{"compound": "monoclinic HfO2", "space_group": "#14", "system": "pair made of substitutional Nb on the Hf site and substitutional F on the O site (NbHf–FO), S = 1/2 center of charge +1 and roughly C1 symmetry, on the O site coordinated by 3 Hf at 2.08 Å on average", "method": "HSE06", "N↑ − N↓ summed over all F atoms [electrons]": 0.03, "N↑ − N↓ summed over all Hf atoms [electrons]": 0.02, "N↑ − N↓ summed over all Nb atoms [electrons]": 0.79, "N↑ − N↓ summed over all O atoms [electrons]": 0.16}
{"compound": "zircon-type HfSiO4", "system": "pair made of a Si antisite on the Hf site and substitutional F on the O site (SiHf–FO), 0 charge state, S = 1/2, symmetry close to C1", "method": "DD-PBE0 on HSE06 geometries", "N↑ − N↓ summed over all F atoms [electrons]": 0.04, "N↑ − N↓ summed over all Hf atoms [electrons]": 0.00, "N↑ − N↓ summed over all O atoms [electrons]": 0.31, "N↑ − N↓ summed over all Si atoms [electrons]": 0.64}
{"compound": "MgO", "space_group": "Fm-3m", "system": "F on O's site next to F on O's site, charge +1, spin 1/2, about D2h symmetry", "method": "HSE06", "remark": "this charge is never the stable one", "N↑ − N↓ summed over all F atoms [electrons]": 0.19, "N↑ − N↓ summed over all Mg atoms [electrons]": 0.53, "N↑ − N↓ summed over all O atoms [electrons]": 0.27}
{"compound": "α-quartz SiO2", "space_group": "P3221", "system": "F on O's site next to S on O's site, charge 0, spin 1/2, about C1 symmetry", "method": "PBEsol on HSE06 geometries", "remark": "this charge is never the stable one", "N↑ − N↓ summed over all F atoms [electrons]": 0.00, "N↑ − N↓ summed over all O atoms [electrons]": 0.28, "N↑ − N↓ summed over all S atoms [electrons]": 0.13, "N↑ − N↓ summed over all Si atoms [electrons]": 0.58}